## lead zirconate titanate 50/50 (Pb2ZrTiO6) (space group Pmm2)
BLYP results
remark: doubtful: it includes the strain energy of another functional's geometry
formation energy: -2.49 eV/atom

## Ti4Ir7Co (space group C2/m)
RPBE results
remark: doubtful: it includes the strain energy of another functional's geometry
formation energy: -0.38 eV/atom